[r2SCAN+rVV10] Si2H6/Si(111):Cl, with each top-layer Si bonded to a single Cl, coverage 0.87 per nm², intact (remark: at best metastable, as a reacted form is lower in r2SCAN+rVV10): minimum non-bonding separation of adsorbate Si from surface Cl = 3.69 Å, largest Si-Si bond length change upon adsorption = 0.005 Å, largest-magnitude change in Si-H bond length on adsorption (signed) = -0.001 Å